Q: What does HSE06 give for tetragonal AgZn₅ in P4/mmm, no. 123?
A: The formation energy per atom is 0.00 eV atom⁻¹.

Task: estimate the r2SCAN result for cubic MoPt₃ in Pm3̄m, no. 221 ((001) in-plane biaxial strain of -0.75%).
Answer: DOS within ~0.2 eV of EF 0.698 states/eV per atom, ⟨vF⟩ 3.768 10⁵ m/s, spin polarization ratio near the Fermi energy 68.73 %, largest single-site spin moment (m_max) 1.672 μB, energy relative to the unstrained structure 1.938 meV per atom and mean in-plane normal stress in the tension-positive convention -2.554 GPa

Task: estimate the PBEsol result for orthorhombic Zr₃Ir₂Cu in Cmmm, no. 65.
Answer: DOS within ~0.2 eV of EF 0.644 states/eV per atom

Task: estimate the r2SCAN result for BaZnBiSb in I4/mmm.
Answer: DOS within ~0.2 eV of EF 0.178 states/eV per atom, Hill-averaged shear modulus GH 22.64 GPa, Young's modulus E in the Hill approximation 56.88 GPa, elastic constant C11 78.57 GPa, elastic constant C12 30.39 GPa and elastic constant C13 22.81 GPa

Task: estimate the AM05 result for rhombohedral Na₂LiAg₃C₆ in R32, no. 155.
Answer: computed E_gap 2.19 eV

Task: estimate the PBEsol result for monoclinic UCu₂P₂O₁₀ in C2/m, no. 12 ((010) in-plane biaxial strain of +3%).
Answer: largest single-site spin moment (m_max) 0.609 μB, energy relative to the unstrained structure 9.538 meV per atom and mean in-plane normal stress in the tension-positive convention 3.792 GPa

Task: estimate the PBEsol result for tetragonal MnTe (manganese telluride) in P4₂/mnm, no. 136 (remark: not the ground state).
Answer: density 4.755 g/cm3, mean distance to the closest neighbouring atom 2.692 angstrom, a-axis lattice constant 7.510 angstrom, length of lattice vector c 4.521 angstrom and average Mn-site bond length (4 nearest neighbors) 2.709 angstrom
In experiments on MnTe (hexagonal, P63/mmc), the density is 6 g/cm³ (298 K).

Task: estimate the PBEsol result for orthorhombic MgCrGaO₄ in Imma, no. 74 (remark: not the ground state).
Answer: net magnetization 0.43 Bohr magnetons per atom

Task: estimate the r2SCAN result for tetragonal Ba₂TiO₃F₂ in P4/nmm, no. 129.
Answer: average volume per atom 15.6 Å3/atom

Task: estimate the HSE12s result for Ag2PbSiO4 in I-4.
Answer: computed lowest direct bandgap 2.811 eV

Q: What does r2SCAN give for NbWMn4 in P-3m1?
A: The DOS within ~0.4 eV of EF is 1.311 states/eV per atom, the Hill-averaged shear modulus GH is 87.79 GPa, the Young's modulus E in the Hill approximation is 239.4 GPa, the elastic constant C11 is 415.9 GPa, the elastic constant C12 is 248.5 GPa and the elastic constant C13 is 212.5 GPa.

Q: What does optB88-vdW give for hexagonal ScTe (scandium monotelluride) in P6₃/mmc, no. 194 ((101̄0) in-plane biaxial strain of +0.75%)?
A: The DOS within ~0.2 eV of EF is 0.641 states/eV per atom, the energy relative to the unstrained structure is 1.072 meV per atom and the mean in-plane normal stress in the tension-positive convention is 0.770 GPa.

Task: estimate the SCAN+rVV10 result for cubic Au₂Sn₃Pb in Pn3̄m, no. 224.
Answer: computed E_gap 0.00 eV

Task: estimate the PBEsol result for hexagonal Sc₃NiGa₂Al₃ in P6̄2m, no. 189.
Answer: DOS within ~0.2 eV of EF 0.307 states/eV per atom

Task: estimate the BLYP result for orthorhombic PbSnMgTe₃ in Imm2, no. 44 ((100) in-plane biaxial strain of +1%) (remark: doubtful: the gap is so narrow that the bands may be crossed or inverted).
Answer: computed lowest direct bandgap 0.998 eV

Task: estimate the HSE06 result for tetragonal CdZnGeSe₄ in I4̄, no. 82 ((001) in-plane biaxial strain of -4.5%) (remark: doubtful).
Answer: hole eff. mass (directional harmonic avg.) 0.695 mₑ

Q: What does r2SCAN give for monoclinic CdCuZn₂O₄ in P2/m, no. 10 (at 12 gigapascals)?
A: The DOS within ~0.2 eV of EF is 0.417 states/eV per atom.

Q: What does r2SCAN give for IrPtPd4Au2 in I4/mmm (remark: doubtful: the average over energy may be far from the value at the Fermi level itself, and can even change the other way)?
A: The DOS within ~0.2 eV of EF is 1.189 states/eV per atom.

Q: What does PBEsol give for tetragonal Cd₂OSe in I4̄2d, no. 122?
A: The formation energy per atom is -0.78 eV atom⁻¹.

Q: What does HSE06+D3 give for hexagonal LuScH₂Br₄ in P6̄, no. 174?
A: The average volume per atom is 20.8 Å3/atom.

Q: What does r2SCAN give for monoclinic C₂₆H₈F₄N₄S₂ in P2₁/c, no. 14 (at 1 gigapascals) (remark: doubtful)?
A: The electron effective mass is 1.82 mₑ.

Task: estimate the PBEsol result for trigonal TiVS₂ in P3̄1m, no. 162.
Answer: formation energy per atom -1.31 eV atom⁻¹

Q: What does N12 give for tetragonal Zr₂Ta₃NbN₂ in P4mm, no. 99 ((001) in-plane biaxial strain of +0.8%)?
A: The DOS within ~0.2 eV of EF is 0.636 states/eV per atom.

Task: estimate the PBEsol result for LaAu2CuGa2 in P-3m1 (on the lattice of LaAu2AgGa2).
Answer: mean distance to the closest neighbouring atom 2.752 angstrom and average Cu-site bond length (12 nearest neighbors) 2.914 angstrom